Electrons in ScGa(BO3)2 (R-3) was studied in r²SCAN + SOC, where its 600 K Seebeck coefficient when doped to 1e+18 carriers per cubic centimeter equals -862 μV/K, its 600 K Seebeck coefficient when doped to 1e+19 carriers per cubic centimeter equals -664 μV/K, its 600 K Seebeck coefficient when doped to 1e+20 carriers per cubic centimeter equals -466 μV/K and its 600 K Seebeck coefficient when doped to 1e+21 carriers per cubic centimeter equals -271 μV/K. ZnIn2TeSe3 (P1) (600 K) was studied in r²SCAN+rVV10, where its upper cut-off frequency enclosing 50% of the integrated spectral thermal conductivity κ(ω) equals 31 1/cm and its upper cut-off frequency enclosing 90% of the integrated spectral thermal conductivity κ(ω) equals 60 1/cm. magnesium selenate (Pnma) was studied in r²SCAN, where its formation energy from the elements equals -1.6 eV per atom. Experiment gives MgSeO4 (phase not stated) a formation enthalpy of -968.51 kJ/mol (298 K). Within r²SCAN+rVV10, Ca4MgSe5 (R-3m) (300 K) is found to have a lattice contribution to the thermal conductivity parallel to a of 6.3 W/m·K, a κL along b of 6.3 W/m·K and a lattice thermal conductivity along the c axis of 7.2 W/m·K. Within r²SCAN+rVV10, Mg2Ga2Se3S2 (P-3m1) (at 600 K) is found to have a 50% quantile of the κL-weighted phonon frequency distribution for a 100 nm grain size of 73 1/cm and a 90% quantile of the κL-weighted phonon frequency distribution for a 100 nm grain size of 114 1/cm. Within r²SCAN+rVV10, SnSeS (C2/m) (300 K) is found to have a lattice thermal conductivity (kL) of 8.3 W/m·K, a kL (no isotope scattering) of 8.5 W/m·K, a lattice thermal conductivity at a grain size of 100 nm of 4.9 W/m·K, a phonon thermal diffusivity of 5.4 mm²/s, an isochoric heat capacity Cv of 1.55 MJ/(m³ K) and a heat-capacity-weighted anharmonic phonon linewidth as a percentage of frequency of 2.1. Within r²SCAN+U, BiCoO(AsO4) (P-1) (600 K) is found to have a lattice thermal conductivity (kL) of 1.8 W/m·K, a kL (no isotope scattering) of 1.8 W/m·K, a lattice thermal conductivity at a grain size of 100 nm of 1.5 W/m·K, a phonon thermal diffusivity of 0.63 mm²/s, an isochoric heat capacity Cv of 2.86 MJ/(m³ K) and a heat-capacity-weighted anharmonic phonon linewidth as a percentage of frequency of 5.9. BaAgZnF6 (C2) was studied in r²SCAN and HSE06 (remark: signs depend on the cell's orientation), where its e14 component of the piezoelectric stress tensor equals -0.16 C m⁻², its e16 component of the piezoelectric stress tensor equals 0.38 C m⁻², its e21 component of the piezoelectric stress tensor equals 0.20 C m⁻², its e22 component of the piezoelectric stress tensor equals 0.34 C m⁻², its e23 component of the piezoelectric stress tensor equals 0.17 C m⁻² and its e25 component of the piezoelectric stress tensor equals 0.01 C m⁻². Bi8Te3 (R-3m) was studied in r²SCAN+rVV10, where its phonon band center equals 76 1/cm, its Debye characteristic temperature from the first moment of the phonon spectrum equals 146 K, its maximum phonon gap width Δω_max equals 0 1/cm, its zero-point vibrational energy equals 14.2 meV per atom and its heat capacity per unit mass at constant volume and 298 K equals 0.132 kJ/(kg K). BiGaAlSe4 (P4/nnc) was studied in r²SCAN+rVV10, where its high-frequency edge of the phonon DOS equals 420 1/cm, its highest LO phonon frequency at Γ equals 420 1/cm, its phonon band center equals 162 1/cm, its Debye characteristic temperature from the first moment of the phonon spectrum equals 311 K, its maximum phonon gap width Δω_max equals 52 1/cm and its zero-point vibrational energy equals 30.2 meV per atom. Within r²SCAN, SrYSi4N7 (P63mc) is found to have an axial strain εa (%) at a volume strain of 1% of 0.34 and a Δc/c (%) per 1% ΔV/V of 0.32. Al(OH)2Br·2H2O (C2/c) was studied in r²SCAN+rVV10, where its formation energy from the elements equals -1.5 eV per atom. Sr7Ir4O19 (P-1) was studied in r²SCAN, where its axial strain εa (%) at a volume strain of 1% equals 0.27, its per cent change in b-axis length for a unit-cell volume change of 1 per cent equals 0.37 and its Δc/c (%) per 1% ΔV/V equals 0.31. Within r²SCAN, CuCrHfS4 (Cm) (600 K) is found to have a lattice thermal conductivity (kL) of 2.0 W/m·K, a kL (no isotope scattering) of 2.0 W/m·K, a lattice thermal conductivity at a grain size of 100 nm of 1.4 W/m·K, a phonon thermal diffusivity of 0.97 mm²/s, an isochoric heat capacity Cv of 2.06 MJ/(m³ K) and a heat-capacity-weighted anharmonic phonon linewidth as a percentage of frequency of 7.0. Within r²SCAN+rVV10 and r²SCAN, ordered In0.875Ga0.125P (F-43m) is found to have a maximum TSM electromechanical coupling k² of 0.0 %, a max. e31,f (clamped film) of 0.02 C m⁻² and a (e31,f²/ε)_max of 0 GPa. Within r²SCAN, alpha-dysprosium(III) sulfide (300 K) is found to have a 50% quantile of the κL-weighted phonon frequency distribution for a 100 nm grain size of 64 1/cm and a 90% quantile of the κL-weighted phonon frequency distribution for a 100 nm grain size of 137 1/cm.